Calculated properties

formula & space group & case & method & remark & result \\
\hline
W$_{2}$Co & I4/mcm, #140 & (101) slab, d$_{slab}$ = 11.1 Å & PBEsol & - & density of states within about 0.2 eV of the Fermi level 1.028 states/eV per atom \\
Mn$_{3}$Ni & P6$_{3}$/mmc, #194 & (0001) slab, d$_{slab}$ = 3.9 Å & LDA & - & density of states within about 0.2 eV of the Fermi level 1.658 states/eV per atom \\
Ti$_{2}$V$_{2}$Mn & I4/mmm, #139 & - & optPBE-vdW & - & density of states within about 0.2 eV of the Fermi level 1.188 states/eV per atom \\
TaCuZn$_{2}$ & P4mm, #99 & (110) slab, d$_{slab}$ = 7.9 Å & r2SCAN+D3(BJ) & - & density of states within about 0.2 eV of the Fermi level 0.496 states/eV per atom \\
Nb$_{2}$WTiC$_{4}$ & R3m, #160 & (11$\bar{2}$0) slab, d$_{slab}$ = 7.7 Å & BEEF-vdW & - & density of states within about 0.2 eV of the Fermi level 0.512 states/eV per atom \\
full-Heusler Rh$_{2}$NiSn & - & (110) slab, d$_{slab}$ = 8.6 Å & HSE06 & - & density of states within about 0.2 eV of the Fermi level 0.307 states/eV per atom; spin polarisation near the Fermi level 7.86 %; largest spin moment on one atom 1.375 μB \\
La$_{2}$NiSn$_{4}$ & Amm2, #38 & (110) slab, d$_{slab}$ = 4.8 Å & r²SCAN & - & density of states within about 0.2 eV of the Fermi level 0.586 states/eV per atom \\
La$_{2}$Sc$_{2}$Bi$_{2}$P & I4/mmm, #139 & (100) slab, d$_{slab}$ = 4.8 Å & HSE06 & - & density of states within about 0.2 eV of the Fermi level 0.925 states/eV per atom \\
YPt2In & P21/m & (010) surface, 6.5 Å film & HSE06 & doubtful & density of states within about 0.2 eV of the Fermi level 0.375 states/eV per atom \\
MoIr$_{2}$ & I4$_{1}$/amd, #141 & (001) slab, d$_{slab}$ = 11.5 Å & PBEsol & - & density of states within about 0.2 eV of the Fermi level 0.883 states/eV per atom \\
ScTiIrNi & F$\bar{4}$3m, #216 & (110) slab, d$_{slab}$ = 4.4 Å & HISS+SOC & - & density of states within about 0.2 eV of the Fermi level 0.690 states/eV per atom \\
MnCo$_{4}$Al$_{5}$ & P4/mmm, #123 & (110) slab, d$_{slab}$ = 4.0 Å & HISS & - & density of states within about 0.2 eV of the Fermi level 0.172 states/eV per atom; spin polarisation near the Fermi level 24.57 %; largest spin moment on one atom 4.080 μB \\
BaPtGa$_{3}$ & I4mm, #107 & - & HSE06 & - & density of states within about 0.2 eV of the Fermi level 0.410 states/eV per atom \\
IrO2 & P42/mnm & (101) surface, 10.3 Å film & EV93 & - & density of states within about 0.2 eV of the Fermi level 0.538 states/eV per atom \\
Hf2C & R-3m & (11-20) surface, 4.9 Å film & r²SCAN & doubtful: the average over energy may be far from the value at the Fermi level itself, and can even change the other way & density of states within about 0.2 eV of the Fermi level 0.804 states/eV per atom \\
CaZn$_{2}$GaAl & Imm2, #44 & (100) slab, d$_{slab}$ = 8.1 Å & r2SCAN+rVV10 & doubtful & density of states within about 0.2 eV of the Fermi level 0.359 states/eV per atom \\